Simulation summary

r2SCAN run on Hf₂ZnSi, slab cut parallel to the (010) plane, slab thickness of about 9 Å, surface indexed in the ordered cell finished: electronic density of states near the Fermi level (within about 0.2 eV) = 0.767 states/eV per atom
PET-OMat-S (machine-learned potential) run on Y6Co3Pd2AuC3 (C2/m) finished: Voigt–Reuss–Hill shear modulus = 52.21 GPa, E_VRH = 135.6 GPa, maximum zone-centre phonon frequency ω_max of the modelled cell = 827.1 cm-1, mixing enthalpy with respect to P4/mmm Y₂CoPdC and P4/mmm Y₂CoAuC = -1.045 meV/atom, ν_H = 0.298, longitudinal wave velocity of the polycrystalline aggregate = 5.047 km s⁻¹
TM run on wurtzite-stannite copper cadmium germanium sulfide, Ga(Ge), 1 out of 4 (remark: doubtful: it includes the strain energy of another functional's geometry) finished: energy of substitution = -0.54 eV
r2SCAN run on NbV₅(101̄0) slab (P3̄m1, No. 164), d_slab = 7.4 Å finished: surface formation energy = 2.77 J m⁻²
HSE06 run on CdIn2GeO6 (R3), neutral Cd vacancy, 40-atom cell finished: calculated maximum gap around the Fermi energy = 1.694 eV, calculated highest occupied to lowest unoccupied eigenvalue gap = 0.288 eV, cell spin magnetic moment = 2 Bohr magnetons, largest local magnetic moment (spin contribution) = 0.372 Bohr magnetons
PBEsol run on Li₂ZrO₃ (lithium zirconate) (Cmmm, No. 65), (010) surface, d_slab = 9.5 Å finished: ionization potential (IP) = 5.96 eV
r2SCAN run on Rb₂CdO₂(010) slab (Pbcn, No. 60), d_slab = 9.5 Å finished: mean nearest-neighbour distance = 2.388 Å, extent of the slab's atomic coordinates along the surface normal = 7.254 Å, minimum distance between any two atoms = 2.175 Å
r2SCAN run on Nb₂W₈Mo (C2/m, No. 12) finished: mean atomic volume = 16.2 Å^3/atom
HSEsol run on CsBaIrH6 (F-43m), neutral Ba interstitial, 72-atom cell finished: calculated maximum gap around the Fermi energy = 3.597 eV, cell spin magnetic moment = 2 Bohr magnetons, largest local magnetic moment (spin contribution) = 0.088 Bohr magnetons
PBEsol run on Sc₂Ge₂O₇ (scandium pyrogermanate) (P2₁/c, No. 14) finished: mean atomic volume = 12.3 Å^3/atom
PBEsol run on Zn₂Ge₂SbAs₃ (C2, No. 5) finished: compression modulus = 63 GPa
LDA run on TlAlI4 (P21/c), neutral I vacancy (site 2 of 4), 24-atom cell, from the pure elements (remark: doubtful: it includes the strain energy of another functional's geometry) finished: formation energy E_f = 3.07 eV